Calculated properties

Formula  Symmetry  System  Theory  Remark  Isotropic principal value of the elastic dipole (positive if it expands the crystal) [eV]
B2 AlRu  Pm-3m  substitutional silicon impurity at the aluminum site  RPBE  not checked against measurements  -3.0